crystal & space group & case & functional & result \\
\hline
W2S3Te & P3m1 & neutral S vacancy (site 2 of 3), 24-atom cell & HSE06@PBE & calculated widest DOS gap near the Fermi level E$_F$ 0.832 eV; calculated electronic gap between occupied and empty levels 0.832 eV \\
ordered Hf$_{0.25}$Zr$_{0.75}$O$_2$ & C222 & - & GGA-PBEsol & electron effective mass m* 0.61 mₑ \\